Within r²SCAN with spin–orbit coupling, LaInS3 (Pnma) (remark: The undoped crystal's own electrons and holes change the coefficient by 10 μV/K or more up to 10¹⁸ per cm³ at 900 K, and the second set's often at heavier doping and lower temperature too. Those values hang on the gap, and on giving electrons and holes the same relaxation time. r2SCAN usually makes a gap too narrow. HSE06 gives these bands a gap of 1.79 eV) is found to have an intrinsic S at 600 K of -411 μV/K. The 197Au Mössbauer spectrum of monoclinic La₃AuAl₃ (C2/m) was studied in r²SCAN, where its Mössbauer quadrupole splitting of gold equals 1.77 mm/s, its Vzz(Au) equals 16.5 ×10²¹ V/m² and its EFG asymmetry (Au) equals 0.28.